1. Al3Sc (space group Pm-3m), randomly placed Mg atoms on Al sites, 12.0 per 100 lattice sites, or 16% of the Al sites, atoms at rest, averaged over directions: r²SCAN + Kubo-Greenwood on PBEsol geometries residual resistivity 21.8 μΩ cm, residual resistivity per defect concentration 1.8 μΩ cm per % of sites
2. wurtzite beryllium oxide, vacancy-mediated titanium diffusion on the beryllium sublattice, path: the lowest for long-range travel within one plane, charge 0: PBEsol (remark: a rival form or path lies close; not checked against measurements) lowest principal value of the saddle's elastic dipole less the ground state's orientation average (positive if it expands the crystal) -6.0 eV, middle principal value of the saddle's elastic dipole less the ground state's orientation average (positive if it expands the crystal) 3.6 eV, highest principal value of the saddle's elastic dipole less the ground state's orientation average (positive if it expands the crystal) 17.1 eV